Simulation summary

When ErAgSn (P63mc) is calculated with DFT-r2SCAN, the mass per unit volume is 9.40 g cm⁻³, the signed distance to the hull of all other phases (positive above) is -89 meV/atom and the DOS at EF is 0.12 per eV per atom.
We ran DFT-r2SCAN on Mg2TiSnO6 (#148) and found that its mass per unit volume is 4.80 g cm⁻³, its signed distance to the hull of all other phases (positive above) is 15 meV/atom and its cohesive energy of the solid is 5.61 eV atom⁻¹.
We ran DFT-r2SCAN on NaLi4H5 (#166) and found that its mass per unit volume is 1.01 g cm⁻³, its signed distance to the hull of all other phases (positive above) is 31 meV/atom and its cohesive energy of the solid is 2.31 eV atom⁻¹.
We ran DFT-r2SCAN on Nb4N5 (I-4m2) and found that its mass per unit volume is 7.73 g cm⁻³, its signed distance to the hull of all other phases (positive above) is 50 meV/atom and its DOS at EF is 0.16 per eV per atom.
When Na3LiO2 (#72) is calculated with DFT-r2SCAN, the mass per unit volume is 2.41 g cm⁻³, the signed distance to the hull of all other phases (positive above) is 66 meV/atom and the cohesive energy of the solid is 3.19 eV atom⁻¹.
We ran DFT-r2SCAN on TmAl2Ge2 (#194) and found that its mass per unit volume is 6.06 g cm⁻³, its signed distance to the hull of all other phases (positive above) is 45 meV/atom and its DOS at EF is 0.28 per eV per atom.
We ran r2SCAN+rVV10 on CsGdIn7Ga3Te12 (#23) and found that its mass per unit volume is 6.01 g cm⁻³, its signed distance to the hull of all other phases (positive above) is 105 meV/atom and its cohesive energy of the solid is 3.12 eV atom⁻¹.
When Sc8RhTi31N40 (#83) (treated as non-magnetic) is calculated with DFT-r2SCAN, the mass per unit volume is 5.30 g cm⁻³, the cohesive energy of the solid is 6.59 eV atom⁻¹ and the DOS at EF is 0.365 per eV per atom.
When Co18Ag20Ge3 (#147) is calculated with DFT-r2SCAN, the mass per unit volume is 9.67 g cm⁻³, the signed distance to the hull of all other phases (positive above) is 90 meV/atom, the cohesive energy of the solid is 3.68 eV atom⁻¹ and the DOS at EF is 0.46 per eV per atom.
When Ba2Zr2O5 (#123) is calculated with DFT-r2SCAN, the mass per unit volume is 6.07 g cm⁻³, the signed distance to the hull of all other phases (positive above) is 95 meV/atom, the cohesive energy of the solid is 6.53 eV atom⁻¹ and the DOS at EF is 0.06 per eV per atom.
When NaBiO3 (#12) is calculated with r2SCAN+rVV10, the mass per unit volume is 6.28 g cm⁻³, the signed distance to the hull of all other phases (positive above) is 46 meV/atom and the cohesive energy of the solid is 3.72 eV atom⁻¹. Measurements on NaBiO3 (R-3) find a density of 6.5 g/cm³ (given as relative density).
We ran DFT-PBEsol on Hf3V2N6 (#166) and found that its mass per unit volume is 9.81 g cm⁻³, its signed distance to the hull of all other phases (positive above) is 111 meV/atom and its DOS at EF is 0.27 per eV per atom.
We ran DFT-r2SCAN on Zn4Po3Se (#121) and found that its mass per unit volume is 6.89 g cm⁻³, its signed distance to the hull of all other phases (positive above) is 23 meV/atom and its cohesive energy of the solid is 2.29 eV atom⁻¹.
When CuFeS2 (Pmc21) is calculated with DFT-r2SCAN, the mass per unit volume is 4.22 g cm⁻³, the signed distance to the hull of all other phases (positive above) is 6 meV/atom and the cohesive energy of the solid is 4.15 eV atom⁻¹. When CuFeS2 (chalcopyrite, I-42d) is measured, the density is 4.088 g/cm³.
When Nd2Zr2O7 (#227) is calculated with DFT-r2SCAN, the mass per unit volume is 6.30 g cm⁻³ and the signed distance to the hull of all other phases (positive above) is -27 meV/atom. As measured, it has a density of 6.27 g/cm³.
We ran DFT-r2SCAN on YAlWO5 (#55) and found that its mass per unit volume is 6.94 g cm⁻³ and its cohesive energy of the solid is 6.77 eV atom⁻¹.